Computed values

Formula	Symmetry	Case	Theory	Remark	Result
wurtzite GaN	P63mc	Fe on Ga's site next to a vacancy of Ga, net spin 6 μB at charge -2 and 5 μB at charge -3, in a metastable form at charge -3	HISS	the spin is unsure; such values missed their lab check	emission width at 0 K (electron capture at charge -2) 0.46 eV; emission width at 0 K (hole capture at charge -3) 0.44 eV
Si(NHSiH3)2(NH2)-NHSiH3 + HF reaction in water (Si–N bond breaking, silicon nitride cluster model)	-	3 extra explicit H2O, [etchant] = 1 M, associative pathway	LC-ωPBE-D3(BJ)/SMD//B3LYP-D4	this method missed its lab check; probably overstates the barrier, as another protonated group would leave first; ωB97M-V's Si-N barriers are far below those from measured etch rates	log10 of the Eyring rate per bond in s⁻¹ (25 °C, 1 mol/L of etchant) 0.7
ordered GeSe0.75S0.25	P-1, No. 2	Sc substituting for Ge (ScGe), chemically ordered alloy, 2i lattice site, coordination shell of 1 S and 2 Se with mean radius 2.53 Å	HSE06	this method missed its lab check on levels	zero phonon line (hole capture at charge 0) 1.24 eV; relaxation energy (hole capture at charge 0) 0.16 eV; mean phonon energy (hole capture at charge 0) 28 meV; lower bound on the Huang Rhys factor (hole capture at charge 0) 5.8; classical barrier to nonradiative capture (hole capture at charge 0) 1.79 eV; emission peak if radiative (hole capture at charge 0) 1.08 eV
gaseous SbFCl	-	name: chlorofluoroantimony	G0W0@ωB97X-D3(BJ)//ωB97X-D3(BJ)	not checked against measurements	binding energy of occupied level 7 (counted from the highest, with levels of like energy grouped) 14.7 eV; binding energy of occupied level 8 (counted from the highest, with levels of like energy grouped) 14.7 eV; binding energy of occupied level 9 (counted from the highest, with levels of like energy grouped) 15.0 eV; binding energy of occupied level 10 (counted from the highest, with levels of like energy grouped) 15.0 eV; binding energy of occupied level 11 (counted from the highest, with levels of like energy grouped) 18.2 eV; binding energy of occupied level 12 (counted from the highest, with levels of like energy grouped) 18.8 eV
clean (111)-oriented Cu2O surface	-	surface Cu atom (bonded to O, and to S of the adsorbate; 0.6 Å below the adsorbate-free surface's top heavy atom) beside intact adsorbed EtSH, adsorbate coverage of 0.81 per nm²	r²SCAN+rVV10	another termination may be more stable; the surface is metastable, as it has a lower form	bond length Cu-O 1.86 Å; bond length Cu-S (to the adsorbate) 2.15 Å
Mo/Si-terminated tetragonal MoSi2(110) surface with subsurface interstitial N	-	3 N adatoms per cell (5.6 nm⁻²), the most weakly bound one moved to its preferred site between 2.15 and 4.3 Å deep while the rest remain adsorbed	BEEF-vdW on rescaled rev-vdW-DF2 geometries	the same calculation in rev-vdW-DF2 missed its lab check on pure metals	energy relative to N on the surface 2.91 eV
platinum	Fm-3m, No. 225	one phosphorus atom captured by a single vacancy, nearest neighbors of P: 8 Pt	RPBE on rescaled r²SCAN geometries	not checked against measurements; run without spin, though r2SCAN would give the crystal moments	binding energy of interstitial P to the vacancy (positive if they attract, without zero-point energy) 1.00 eV; binding energy of interstitial P to the vacancy (positive if they attract, with zero-point energy from r2SCAN) 1.04 eV
SnF4(001) slab	-	reaction Sn(CO)* + 4 F* → Sn vacancy + SnF4(CO)(g) at a top Sn atom (originally bonded to 6 F), periodic surface cell, 1.65 nm² in area	RPBE//r²SCAN+rVV10	not checked against measurements; a state may be metastable	desorption energy of the etch product 1.25 eV